Relaxed structures from a DFT study of the etch step *Sn + *OH + HF(g) + HF(g) → *Sn-F + HF(g) + H2O(g) (HF turning OH into H2O, with a second HF as the proton's relay) on hydroxylated rutile SnO2(110), with 4.7 terminal OH and 4.7 bridging OH per nm²

They can include metastable forms, forms that only their symmetry keeps from distorting, and reference structures, such as a clean host or a free molecule. Many lattices were held, and may come from another functional. Learned potentials proposed many of the starting structures, and made any amorphous part.

A slab (2 F, 26 H, 108 O and 48 Sn atoms), relaxed in r2SCAN+rVV10 with the first 90 atoms held:
184
Lattice="11.7086 0 0 4.0184 10.9974 0 0 0 30" pbc="T T F"
H 0.828 0.143 6.003
H 3.453 1.976 6.006
H 6.062 3.806 6
H 8.692 5.643 6.003
H 11.317 7.475 6.007
H 13.927 9.304 6.001
O 2.922 1.295 6.444
O 5.537 3.125 6.444
O 8.164 4.962 6.444
O 10.786 6.794 6.445
O 13.402 8.622 6.445
O 4.319 10.459 6.444
H 6.565 1.755 6.693
H 9.187 3.588 6.692
H 11.807 5.422 6.694
H 2.718 7.256 6.695
H 5.341 9.089 6.694
H 7.963 10.921 6.693
O 7.095 1.01 7.107
O 9.716 2.843 7.107
O 12.337 4.676 7.109
O 3.249 6.51 7.108
O 5.871 8.343 7.108
O 8.492 10.176 7.108
O 9.669 0.12 8.24
O 12.29 1.953 8.241
O 3.202 3.786 8.242
O 5.824 5.619 8.24
O 8.445 7.452 8.241
O 11.066 9.284 8.242
Sn 2.659 1.777 8.392
Sn 5.279 3.61 8.392
Sn 7.901 5.443 8.391
Sn 10.522 7.275 8.392
Sn 13.143 9.109 8.392
Sn 4.056 10.942 8.392
Sn 8.5 1.793 8.464
Sn 11.122 3.626 8.466
Sn 2.034 5.459 8.466
Sn 4.655 7.292 8.465
Sn 7.277 9.125 8.466
Sn 9.898 10.958 8.466
O 4.719 1.633 8.638
O 7.339 3.466 8.635
O 9.961 5.299 8.638
O 12.582 7.132 8.639
O 3.494 8.965 8.635
O 6.116 10.798 8.637
O 7.262 0.776 9.745
O 9.883 2.609 9.745
O 12.504 4.442 9.746
O 3.417 6.274 9.745
O 6.038 8.107 9.745
O 8.659 9.94 9.746
O 11.658 0.071 10.449
O 2.571 1.904 10.45
O 5.192 3.738 10.449
O 7.813 5.571 10.449
O 10.434 7.403 10.45
O 13.055 9.236 10.45
Sn 1.314 0.911 11.747
O 5.114 1.058 11.712
Sn 3.936 2.744 11.747
O 7.735 2.891 11.712
Sn 6.556 4.577 11.747
O 10.356 4.724 11.713
Sn 9.178 6.41 11.747
O 12.977 6.557 11.713
Sn 11.799 8.243 11.747
O 3.89 8.39 11.713
Sn 14.42 10.076 11.748
O 6.511 10.223 11.714
Sn 7.173 0.905 11.802
Sn 9.794 2.737 11.802
Sn 12.415 4.57 11.802
Sn 3.328 6.403 11.802
Sn 5.949 8.236 11.802
Sn 8.57 10.069 11.803
O 9.226 0.759 11.857
O 11.847 2.592 11.857
O 2.76 4.425 11.857
O 5.381 6.258 11.858
O 8.002 8.091 11.858
O 10.623 9.924 11.857
O 2.657 1.782 13.054
O 5.278 3.615 13.054
O 7.899 5.448 13.054
O 10.52 7.281 13.055
O 13.141 9.114 13.055
O 4.054 10.947 13.054
O 7.123 0.973 13.849
O 9.752 2.808 13.853
O 12.365 4.636 13.854
O 3.28 6.473 13.852
O 5.904 8.306 13.856
O 8.519 10.134 13.854
O 9.644 0.162 15.047
Sn 11.698 0.015 15.105
Sn 2.611 1.848 15.105
Sn 8.474 1.844 15.149
O 12.264 1.995 15.062
Sn 5.235 3.68 15.112
O 3.183 3.826 15.059
Sn 7.85 5.514 15.112
O 5.799 5.657 15.053
Sn 10.474 7.344 15.105
O 8.418 7.494 15.065
Sn 13.095 9.179 15.106
O 11.04 9.326 15.052
Sn 5.843 0.005 15.156
O 4.673 1.694 15.2
O 7.293 3.525 15.199
Sn 11.086 3.676 15.176
O 9.907 5.359 15.191
Sn 13.712 5.507 15.162
O 12.534 7.194 15.197
Sn 4.625 7.341 15.165
O 3.445 9.025 15.198
Sn 7.245 9.177 15.176
O 6.065 10.86 15.193
O 7.209 0.86 16.448
O 9.809 2.686 16.479
O 12.457 4.51 16.46
O 3.376 6.338 16.463
O 5.992 8.176 16.469
O 8.601 10.041 16.48
O 11.617 0.131 17.165
O 2.549 1.952 17.167
O 5.173 3.783 17.184
O 7.762 5.607 17.183
O 10.387 7.46 17.161
O 13.005 9.316 17.166
O 10.303 4.778 18.242
O 12.938 6.615 18.261
O 3.849 8.437 18.276
O 6.47 10.28 18.282
Sn 1.285 0.953 18.449
O 5.113 1.13 18.402
O 7.672 2.907 18.432
Sn 11.774 8.272 18.447
Sn 7.158 0.919 18.485
Sn 3.9 2.795 18.46
Sn 6.527 4.609 18.497
Sn 12.359 4.644 18.52
Sn 3.289 6.458 18.527
Sn 9.148 6.451 18.451
Sn 5.907 8.302 18.531
Sn 14.402 10.105 18.454
Sn 9.756 2.804 18.555
O 2.714 4.461 18.65
O 10.592 9.934 18.618
Sn 8.526 10.141 18.559
O 9.227 0.794 18.667
O 11.83 2.627 18.659
O 5.368 6.3 18.678
O 7.984 8.13 18.685
O 2.673 1.746 19.811
O 5.198 3.683 19.808
O 7.942 5.407 19.831
O 10.558 7.229 19.807
O 13.177 9.063 19.808
O 4.089 10.901 19.814
H 3.191 0.991 20.231
H 8.505 4.678 20.246
H 11.097 6.476 20.217
H 13.707 8.313 20.223
H 4.625 10.157 20.232
F 7.105 0.879 20.482
O 9.625 3.422 20.484
O 12.081 5.134 20.467
O 3.017 6.951 20.476
O 5.647 8.802 20.483
O 8.203 10.629 20.511
H 5.322 3.15 20.664
H 11.484 4.479 20.866
H 2.491 6.272 20.924
H 5.128 8.122 20.937
H 7.641 9.958 20.931
H 9.26 2.809 21.143
H 5.083 1.268 21.578
H 7.729 1.497 21.593
O 5.139 2.181 21.915
F 8.052 2.029 22.341
H 5.96 2.203 22.427

A slab (2 F, 26 H, 108 O and 48 Sn atoms), relaxed in r2SCAN+rVV10 with the first 90 atoms held:
184
Lattice="11.7086 0 0 4.0184 10.9974 0 0 0 30" pbc="T T F"
H 0.828 0.143 6.003
H 3.453 1.976 6.006
H 6.062 3.806 6
H 8.692 5.643 6.003
H 11.317 7.475 6.007
H 13.927 9.304 6.001
O 2.922 1.295 6.444
O 5.537 3.125 6.444
O 8.164 4.962 6.444
O 10.786 6.794 6.445
O 13.402 8.622 6.445
O 4.319 10.459 6.444
H 6.565 1.755 6.693
H 9.187 3.588 6.692
H 11.807 5.422 6.694
H 2.718 7.256 6.695
H 5.341 9.089 6.694
H 7.963 10.921 6.693
O 7.095 1.01 7.107
O 9.716 2.843 7.107
O 12.337 4.676 7.109
O 3.249 6.51 7.108
O 5.871 8.343 7.108
O 8.492 10.176 7.108
O 9.669 0.12 8.24
O 12.29 1.953 8.241
O 3.202 3.786 8.242
O 5.824 5.619 8.24
O 8.445 7.452 8.241
O 11.066 9.284 8.242
Sn 2.659 1.777 8.392
Sn 5.279 3.61 8.392
Sn 7.901 5.443 8.391
Sn 10.522 7.275 8.392
Sn 13.143 9.109 8.392
Sn 4.056 10.942 8.392
Sn 8.5 1.793 8.464
Sn 11.122 3.626 8.466
Sn 2.034 5.459 8.466
Sn 4.655 7.292 8.465
Sn 7.277 9.125 8.466
Sn 9.898 10.958 8.466
O 4.719 1.633 8.638
O 7.339 3.466 8.635
O 9.961 5.299 8.638
O 12.582 7.132 8.639
O 3.494 8.965 8.635
O 6.116 10.798 8.637
O 7.262 0.776 9.745
O 9.883 2.609 9.745
O 12.504 4.442 9.746
O 3.417 6.274 9.745
O 6.038 8.107 9.745
O 8.659 9.94 9.746
O 11.658 0.071 10.449
O 2.571 1.904 10.45
O 5.192 3.738 10.449
O 7.813 5.571 10.449
O 10.434 7.403 10.45
O 13.055 9.236 10.45
Sn 1.314 0.911 11.747
O 5.114 1.058 11.712
Sn 3.936 2.744 11.747
O 7.735 2.891 11.712
Sn 6.556 4.577 11.747
O 10.356 4.724 11.713
Sn 9.178 6.41 11.747
O 12.977 6.557 11.713
Sn 11.799 8.243 11.747
O 3.89 8.39 11.713
Sn 14.42 10.076 11.748
O 6.511 10.223 11.714
Sn 7.173 0.905 11.802
Sn 9.794 2.737 11.802
Sn 12.415 4.57 11.802
Sn 3.328 6.403 11.802
Sn 5.949 8.236 11.802
Sn 8.57 10.069 11.803
O 9.226 0.759 11.857
O 11.847 2.592 11.857
O 2.76 4.425 11.857
O 5.381 6.258 11.858
O 8.002 8.091 11.858
O 10.623 9.924 11.857
O 2.657 1.782 13.054
O 5.278 3.615 13.054
O 7.899 5.448 13.054
O 10.52 7.281 13.055
O 13.141 9.114 13.055
O 4.054 10.947 13.054
O 7.12 0.982 13.849
O 9.745 2.815 13.854
O 12.364 4.644 13.855
O 3.279 6.478 13.856
O 5.896 8.307 13.857
O 8.513 10.141 13.852
O 9.639 0.168 15.042
O 11.037 9.333 15.045
Sn 11.693 0.021 15.107
Sn 2.606 1.855 15.103
O 12.26 2 15.052
Sn 5.229 3.687 15.108
O 3.178 3.832 15.054
Sn 7.848 5.521 15.108
O 5.796 5.664 15.055
Sn 10.47 7.353 15.104
O 8.415 7.499 15.052
Sn 13.092 9.187 15.106
Sn 5.841 0.014 15.151
O 4.667 1.701 15.201
Sn 8.468 1.85 15.155
O 7.287 3.533 15.207
Sn 11.085 3.682 15.173
O 9.907 5.366 15.195
Sn 13.709 5.516 15.167
O 12.529 7.201 15.202
Sn 4.619 7.347 15.176
O 3.441 9.032 15.199
Sn 7.236 9.178 15.17
O 6.062 10.866 15.201
O 7.207 0.86 16.452
O 9.817 2.685 16.474
O 12.459 4.514 16.464
O 3.369 6.345 16.474
O 5.987 8.186 16.48
O 8.604 10.026 16.462
O 11.602 0.147 17.166
O 2.528 1.973 17.165
O 5.151 3.808 17.179
O 7.763 5.639 17.174
O 10.375 7.482 17.161
O 13.002 9.326 17.165
O 10.3 4.79 18.242
O 5.076 1.133 18.31
O 12.929 6.62 18.265
O 3.834 8.458 18.277
O 6.47 10.292 18.291
Sn 1.281 0.963 18.45
O 7.671 2.939 18.368
Sn 11.767 8.286 18.441
Sn 7.128 0.957 18.499
Sn 3.895 2.801 18.45
Sn 9.75 2.816 18.543
Sn 6.525 4.636 18.463
Sn 12.36 4.648 18.526
Sn 3.273 6.483 18.543
Sn 9.147 6.462 18.457
Sn 8.52 10.139 18.519
Sn 14.386 10.129 18.463
Sn 5.891 8.317 18.554
O 10.592 9.957 18.64
O 9.191 0.81 18.689
O 11.83 2.638 18.655
O 2.73 4.469 18.686
O 5.356 6.303 18.686
O 7.975 8.135 18.692
O 2.689 1.751 19.815
O 5.282 3.608 19.834
O 7.935 5.408 19.824
O 10.556 7.241 19.808
O 13.133 9.105 19.799
O 4.073 10.947 19.803
H 3.219 1.013 20.236
H 11.094 6.486 20.218
H 5.777 2.903 20.307
H 8.467 4.673 20.255
H 13.657 8.419 20.301
H 4.57 10.219 20.283
O 6.821 1.201 20.538
O 9.593 3.366 20.481
O 12.061 5.131 20.469
O 3.033 6.973 20.485
O 5.627 8.814 20.493
O 8.332 10.651 20.482
H 6.115 0.582 20.81
H 11.463 4.47 20.858
H 5.057 8.168 20.94
H 2.541 6.29 20.964
H 7.863 9.967 20.981
H 9.395 2.618 21.074
H 7.925 1.051 21.289
F 8.828 1.038 21.814
H 13.812 10.72 22.027
F 14.396 9.988 22.148

A slab (2 F, 26 H, 108 O and 48 Sn atoms), relaxed in r2SCAN+rVV10 with the first 90 atoms held:
184
Lattice="11.7086 0 0 4.0184 10.9974 0 0 0 30" pbc="T T F"
H 0.828 0.143 6.003
H 3.453 1.976 6.006
H 6.062 3.806 6
H 8.692 5.643 6.003
H 11.317 7.475 6.007
H 13.927 9.304 6.001
O 2.922 1.295 6.444
O 5.537 3.125 6.444
O 8.164 4.962 6.444
O 10.786 6.794 6.445
O 13.402 8.622 6.445
O 4.319 10.459 6.444
H 6.565 1.755 6.693
H 9.187 3.588 6.692
H 11.807 5.422 6.694
H 2.718 7.256 6.695
H 5.341 9.089 6.694
H 7.963 10.921 6.693
O 7.095 1.01 7.107
O 9.716 2.843 7.107
O 12.337 4.676 7.109
O 3.249 6.51 7.108
O 5.871 8.343 7.108
O 8.492 10.176 7.108
O 9.669 0.12 8.24
O 12.29 1.953 8.241
O 3.202 3.786 8.242
O 5.824 5.619 8.24
O 8.445 7.452 8.241
O 11.066 9.284 8.242
Sn 2.659 1.777 8.392
Sn 5.279 3.61 8.392
Sn 7.901 5.443 8.391
Sn 10.522 7.275 8.392
Sn 13.143 9.109 8.392
Sn 4.056 10.942 8.392
Sn 8.5 1.793 8.464
Sn 11.122 3.626 8.466
Sn 2.034 5.459 8.466
Sn 4.655 7.292 8.465
Sn 7.277 9.125 8.466
Sn 9.898 10.958 8.466
O 4.719 1.633 8.638
O 7.339 3.466 8.635
O 9.961 5.299 8.638
O 12.582 7.132 8.639
O 3.494 8.965 8.635
O 6.116 10.798 8.637
O 7.262 0.776 9.745
O 9.883 2.609 9.745
O 12.504 4.442 9.746
O 3.417 6.274 9.745
O 6.038 8.107 9.745
O 8.659 9.94 9.746
O 11.658 0.071 10.449
O 2.571 1.904 10.45
O 5.192 3.738 10.449
O 7.813 5.571 10.449
O 10.434 7.403 10.45
O 13.055 9.236 10.45
Sn 1.314 0.911 11.747
O 5.114 1.058 11.712
Sn 3.936 2.744 11.747
O 7.735 2.891 11.712
Sn 6.556 4.577 11.747
O 10.356 4.724 11.713
Sn 9.178 6.41 11.747
O 12.977 6.557 11.713
Sn 11.799 8.243 11.747
O 3.89 8.39 11.713
Sn 14.42 10.076 11.748
O 6.511 10.223 11.714
Sn 7.173 0.905 11.802
Sn 9.794 2.737 11.802
Sn 12.415 4.57 11.802
Sn 3.328 6.403 11.802
Sn 5.949 8.236 11.802
Sn 8.57 10.069 11.803
O 9.226 0.759 11.857
O 11.847 2.592 11.857
O 2.76 4.425 11.857
O 5.381 6.258 11.858
O 8.002 8.091 11.858
O 10.623 9.924 11.857
O 2.657 1.782 13.054
O 5.278 3.615 13.054
O 7.899 5.448 13.054
O 10.52 7.281 13.055
O 13.141 9.114 13.055
O 4.054 10.947 13.054
O 7.122 0.982 13.856
O 9.74 2.81 13.854
O 12.364 4.646 13.853
O 3.273 6.477 13.854
O 5.895 8.312 13.851
O 8.517 10.148 13.852
O 3.175 3.832 15.049
O 5.793 5.666 15.047
O 8.416 7.502 15.045
O 11.037 9.332 15.041
Sn 11.691 0.023 15.105
O 9.637 0.167 15.051
Sn 2.608 1.855 15.108
O 12.265 1.999 15.051
Sn 5.227 3.688 15.108
Sn 7.847 5.522 15.105
Sn 10.47 7.354 15.107
Sn 13.089 9.186 15.108
Sn 5.846 0.016 15.162
O 4.665 1.7 15.209
Sn 8.461 1.848 15.176
O 7.285 3.534 15.196
Sn 11.086 3.681 15.161
O 9.907 5.368 15.202
Sn 13.707 5.514 15.17
O 12.529 7.199 15.201
Sn 4.615 7.347 15.16
O 3.439 9.032 15.202
Sn 7.241 9.181 15.159
O 6.063 10.866 15.204
O 7.197 0.846 16.481
O 9.842 2.675 16.461
O 12.458 4.51 16.465
O 3.368 6.351 16.471
O 5.982 8.188 16.457
O 8.608 10.023 16.464
O 11.605 0.142 17.166
O 2.527 1.981 17.178
O 5.135 3.812 17.173
O 7.752 5.658 17.161
O 10.377 7.5 17.168
O 12.992 9.318 17.172
O 7.681 2.964 18.213
O 10.307 4.791 18.254
O 12.923 6.623 18.268
O 3.843 8.459 18.292
O 6.463 10.297 18.286
Sn 1.27 0.969 18.446
O 5.05 1.11 18.364
Sn 9.145 6.459 18.447
Sn 3.902 2.804 18.465
Sn 9.734 2.819 18.52
Sn 6.527 4.629 18.454
Sn 12.36 4.649 18.527
Sn 3.272 6.48 18.537
Sn 5.896 8.307 18.509
Sn 11.761 8.297 18.466
Sn 8.521 10.129 18.519
Sn 14.379 10.129 18.457
Sn 7.125 0.99 18.554
O 7.969 8.127 18.644
O 9.204 0.806 18.672
O 11.815 2.64 18.681
O 2.729 4.471 18.687
O 5.353 6.306 18.689
O 10.585 9.975 18.731
O 2.658 1.773 19.83
O 5.308 3.587 19.82
O 7.933 5.411 19.806
O 10.542 7.241 19.808
O 13.173 9.076 19.813
O 4.079 10.922 19.814
H 8.475 4.658 20.215
H 11.071 6.499 20.238
H 13.703 8.33 20.239
H 4.606 10.184 20.238
H 3.155 1.065 20.302
H 5.84 2.859 20.269
O 6.952 1.603 20.46
O 9.454 3.322 20.461
O 12.097 5.14 20.476
O 2.997 6.965 20.483
O 5.707 8.842 20.469
O 8.116 10.371 20.535
H 7.327 9.81 20.714
H 8.852 2.67 20.86
H 11.586 4.457 20.935
H 2.456 6.289 20.921
H 5.3 8.147 21.004
H 7.108 0.931 21.157
H 9.009 9.864 21.451
F 9.625 9.435 22.15
H 10.857 10.192 22.288
F 11.627 10.783 22.282

A slab (2 F, 26 H, 108 O and 48 Sn atoms), relaxed in r2SCAN+rVV10 with the first 90 atoms held:
184
Lattice="11.7086 0 0 4.0184 10.9974 0 0 0 30" pbc="T T F"
H 0.828 0.143 6.003
H 3.453 1.976 6.006
H 6.062 3.806 6
H 8.692 5.643 6.003
H 11.317 7.475 6.007
H 13.927 9.304 6.001
O 2.922 1.295 6.444
O 5.537 3.125 6.444
O 8.164 4.962 6.444
O 10.786 6.794 6.445
O 13.402 8.622 6.445
O 4.319 10.459 6.444
H 6.565 1.755 6.693
H 9.187 3.588 6.692
H 11.807 5.422 6.694
H 2.718 7.256 6.695
H 5.341 9.089 6.694
H 7.963 10.921 6.693
O 7.095 1.01 7.107
O 9.716 2.843 7.107
O 12.337 4.676 7.109
O 3.249 6.51 7.108
O 5.871 8.343 7.108
O 8.492 10.176 7.108
O 9.669 0.12 8.24
O 12.29 1.953 8.241
O 3.202 3.786 8.242
O 5.824 5.619 8.24
O 8.445 7.452 8.241
O 11.066 9.284 8.242
Sn 2.659 1.777 8.392
Sn 5.279 3.61 8.392
Sn 7.901 5.443 8.391
Sn 10.522 7.275 8.392
Sn 13.143 9.109 8.392
Sn 4.056 10.942 8.392
Sn 8.5 1.793 8.464
Sn 11.122 3.626 8.466
Sn 2.034 5.459 8.466
Sn 4.655 7.292 8.465
Sn 7.277 9.125 8.466
Sn 9.898 10.958 8.466
O 4.719 1.633 8.638
O 7.339 3.466 8.635
O 9.961 5.299 8.638
O 12.582 7.132 8.639
O 3.494 8.965 8.635
O 6.116 10.798 8.637
O 7.262 0.776 9.745
O 9.883 2.609 9.745
O 12.504 4.442 9.746
O 3.417 6.274 9.745
O 6.038 8.107 9.745
O 8.659 9.94 9.746
O 11.658 0.071 10.449
O 2.571 1.904 10.45
O 5.192 3.738 10.449
O 7.813 5.571 10.449
O 10.434 7.403 10.45
O 13.055 9.236 10.45
Sn 1.314 0.911 11.747
O 5.114 1.058 11.712
Sn 3.936 2.744 11.747
O 7.735 2.891 11.712
Sn 6.556 4.577 11.747
O 10.356 4.724 11.713
Sn 9.178 6.41 11.747
O 12.977 6.557 11.713
Sn 11.799 8.243 11.747
O 3.89 8.39 11.713
Sn 14.42 10.076 11.748
O 6.511 10.223 11.714
Sn 7.173 0.905 11.802
Sn 9.794 2.737 11.802
Sn 12.415 4.57 11.802
Sn 3.328 6.403 11.802
Sn 5.949 8.236 11.802
Sn 8.57 10.069 11.803
O 9.226 0.759 11.857
O 11.847 2.592 11.857
O 2.76 4.425 11.857
O 5.381 6.258 11.858
O 8.002 8.091 11.858
O 10.623 9.924 11.857
O 2.657 1.782 13.054
O 5.278 3.615 13.054
O 7.899 5.448 13.054
O 10.52 7.281 13.055
O 13.141 9.114 13.055
O 4.054 10.947 13.054
O 8.517 10.146 13.85
O 7.124 0.982 13.854
O 9.743 2.81 13.855
O 12.367 4.644 13.856
O 3.274 6.474 13.857
O 5.892 8.308 13.852
O 8.416 7.5 15.045
O 11.037 9.332 15.041
Sn 11.693 0.022 15.104
O 9.638 0.166 15.052
Sn 2.608 1.854 15.108
O 12.266 1.999 15.054
Sn 5.228 3.686 15.108
O 3.175 3.831 15.055
Sn 7.848 5.52 15.104
O 5.793 5.665 15.051
Sn 10.471 7.353 15.107
Sn 13.09 9.184 15.108
Sn 5.848 0.016 15.155
O 4.666 1.699 15.207
Sn 8.464 1.849 15.173
O 7.286 3.533 15.196
Sn 11.088 3.682 15.167
O 9.907 5.367 15.202
Sn 13.707 5.513 15.177
O 12.529 7.198 15.2
Sn 4.614 7.344 15.169
O 3.44 9.032 15.202
Sn 7.238 9.178 15.154
O 6.064 10.864 15.202
O 7.196 0.852 16.474
O 9.839 2.679 16.464
O 12.456 4.511 16.475
O 3.366 6.352 16.481
O 5.984 8.191 16.462
O 8.605 10.023 16.454
O 11.614 0.141 17.166
O 2.529 1.975 17.179
O 5.14 3.805 17.174
O 7.752 5.649 17.162
O 10.379 7.493 17.165
O 12.997 9.312 17.168
O 7.679 2.958 18.24
O 10.307 4.786 18.263
O 12.921 6.625 18.278
O 3.848 8.459 18.289
O 6.472 10.296 18.307
O 5.049 1.106 18.369
Sn 9.145 6.452 18.442
Sn 1.273 0.967 18.45
Sn 7.128 0.984 18.543
Sn 3.902 2.803 18.464
Sn 9.739 2.815 18.525
Sn 6.525 4.628 18.458
Sn 12.36 4.65 18.544
Sn 5.898 8.304 18.519
Sn 11.763 8.296 18.465
Sn 8.524 10.121 18.5
Sn 14.386 10.127 18.451
Sn 3.269 6.484 18.554
O 7.97 8.124 18.642
O 9.208 0.805 18.656
O 11.817 2.636 18.685
O 2.733 4.47 18.689
O 5.353 6.302 18.692
O 10.587 9.974 18.693
O 2.662 1.771 19.834
O 5.313 3.572 19.824
O 7.933 5.407 19.809
O 10.514 7.269 19.8
O 13.158 9.113 19.806
O 4.086 10.913 19.816
H 8.472 4.653 20.218
H 4.62 10.172 20.231
H 3.158 1.063 20.303
H 5.848 2.835 20.253
H 11.041 6.575 20.292
H 13.659 8.385 20.282
O 6.972 1.539 20.48
O 9.442 3.299 20.467
O 12.112 5.147 20.485
O 3.01 6.989 20.492
O 5.706 8.82 20.48
O 8.209 10.372 20.538
H 7.506 9.75 20.812
H 8.845 2.639 20.859
H 2.453 6.341 20.95
H 11.613 4.47 20.965
H 5.233 8.138 20.98
H 6.771 0.793 21.075
H 9.31 10.233 21.296
F 10.211 10.224 21.823
H 11.144 8.896 22.057
F 11.724 8.164 22.194

A slab (1 F, 23 H, 107 O and 48 Sn atoms), relaxed in r2SCAN+rVV10 with the first 90 atoms held:
179
Lattice="11.7086 0 0 4.0184 10.9974 0 0 0 30" pbc="T T F"
H 0.828 0.143 6.003
H 3.453 1.976 6.006
H 6.062 3.806 6
H 8.692 5.643 6.003
H 11.317 7.475 6.007
H 13.927 9.304 6.001
O 2.922 1.295 6.444
O 5.537 3.125 6.444
O 8.164 4.962 6.444
O 10.786 6.794 6.445
O 13.402 8.622 6.445
O 4.319 10.459 6.444
H 6.565 1.755 6.693
H 9.187 3.588 6.692
H 11.807 5.422 6.694
H 2.718 7.256 6.695
H 5.341 9.089 6.694
H 7.963 10.921 6.693
O 7.095 1.01 7.107
O 9.716 2.843 7.107
O 12.337 4.676 7.109
O 3.249 6.51 7.108
O 5.871 8.343 7.108
O 8.492 10.176 7.108
O 9.669 0.12 8.24
O 12.29 1.953 8.241
O 3.202 3.786 8.242
O 5.824 5.619 8.24
O 8.445 7.452 8.241
O 11.066 9.284 8.242
Sn 2.659 1.777 8.392
Sn 5.279 3.61 8.392
Sn 7.901 5.443 8.391
Sn 10.522 7.275 8.392
Sn 13.143 9.109 8.392
Sn 4.056 10.942 8.392
Sn 8.5 1.793 8.464
Sn 11.122 3.626 8.466
Sn 2.034 5.459 8.466
Sn 4.655 7.292 8.465
Sn 7.277 9.125 8.466
Sn 9.898 10.958 8.466
O 4.719 1.633 8.638
O 7.339 3.466 8.635
O 9.961 5.299 8.638
O 12.582 7.132 8.639
O 3.494 8.965 8.635
O 6.116 10.798 8.637
O 7.262 0.776 9.745
O 9.883 2.609 9.745
O 12.504 4.442 9.746
O 3.417 6.274 9.745
O 6.038 8.107 9.745
O 8.659 9.94 9.746
O 11.658 0.071 10.449
O 2.571 1.904 10.45
O 5.192 3.738 10.449
O 7.813 5.571 10.449
O 10.434 7.403 10.45
O 13.055 9.236 10.45
Sn 1.314 0.911 11.747
O 5.114 1.058 11.712
Sn 3.936 2.744 11.747
O 7.735 2.891 11.712
Sn 6.556 4.577 11.747
O 10.356 4.724 11.713
Sn 9.178 6.41 11.747
O 12.977 6.557 11.713
Sn 11.799 8.243 11.747
O 3.89 8.39 11.713
Sn 14.42 10.076 11.748
O 6.511 10.223 11.714
Sn 7.173 0.905 11.802
Sn 9.794 2.737 11.802
Sn 12.415 4.57 11.802
Sn 3.328 6.403 11.802
Sn 5.949 8.236 11.802
Sn 8.57 10.069 11.803
O 9.226 0.759 11.857
O 11.847 2.592 11.857
O 2.76 4.425 11.857
O 5.381 6.258 11.858
O 8.002 8.091 11.858
O 10.623 9.924 11.857
O 2.657 1.782 13.054
O 5.278 3.615 13.054
O 7.899 5.448 13.054
O 10.52 7.281 13.055
O 13.141 9.114 13.055
O 4.054 10.947 13.054
O 7.116 0.981 13.848
O 9.742 2.819 13.852
O 12.36 4.646 13.853
O 3.277 6.481 13.852
O 5.898 8.312 13.857
O 8.512 10.143 13.856
O 9.64 0.171 15.041
O 12.259 2.002 15.045
O 3.172 3.832 15.047
O 5.795 5.668 15.049
O 11.034 9.334 15.043
Sn 11.693 0.023 15.108
Sn 2.604 1.854 15.106
Sn 8.465 1.851 15.15
Sn 5.224 3.691 15.106
Sn 7.848 5.523 15.106
Sn 10.469 7.355 15.108
O 8.417 7.5 15.051
Sn 13.088 9.191 15.107
Sn 5.837 0.015 15.16
O 4.665 1.703 15.203
O 7.284 3.534 15.205
Sn 11.085 3.683 15.169
O 9.907 5.368 15.203
Sn 13.705 5.515 15.159
O 12.528 7.202 15.205
Sn 4.619 7.352 15.17
O 3.437 9.034 15.202
Sn 7.239 9.179 15.176
O 6.061 10.865 15.205
O 7.22 0.846 16.447
O 9.824 2.682 16.467
O 12.454 4.516 16.465
O 3.367 6.338 16.459
O 5.986 8.186 16.478
O 8.606 10.024 16.478
O 11.599 0.16 17.171
O 2.511 1.977 17.169
O 5.134 3.823 17.172
O 7.761 5.65 17.169
O 10.376 7.495 17.17
O 12.987 9.336 17.169
O 3.823 8.451 18.234
O 5.089 1.148 18.26
O 7.674 2.953 18.302
O 10.296 4.795 18.272
O 12.922 6.626 18.268
O 6.464 10.293 18.31
Sn 3.891 2.796 18.448
Sn 1.274 0.964 18.471
Sn 7.127 0.973 18.492
Sn 9.74 2.819 18.528
Sn 6.519 4.638 18.45
Sn 12.358 4.651 18.527
Sn 3.272 6.48 18.515
Sn 9.138 6.475 18.459
Sn 5.889 8.318 18.55
Sn 11.763 8.301 18.457
Sn 14.386 10.128 18.457
Sn 8.514 10.154 18.548
O 9.187 0.809 18.709
O 11.815 2.642 18.684
O 2.727 4.473 18.684
O 5.347 6.302 18.68
O 7.967 8.143 18.685
O 10.598 9.98 18.701
O 2.692 1.748 19.815
O 5.288 3.6 19.824
O 7.922 5.413 19.815
O 10.55 7.248 19.815
O 13.171 9.075 19.816
O 4.077 10.901 19.817
H 3.23 0.99 20.229
H 8.454 4.671 20.235
H 11.085 6.496 20.226
H 13.705 8.324 20.226
H 4.606 10.128 20.226
H 5.789 2.881 20.271
F 6.836 1.363 20.434
O 9.51 3.324 20.483
O 12.092 5.144 20.477
O 3.012 6.975 20.47
O 5.49 8.769 20.475
O 8.206 10.659 20.477
H 4.897 8.094 20.843
H 11.551 4.467 20.912
H 2.499 6.291 20.925
H 9.042 10.912 20.892
H 9.079 2.616 20.979
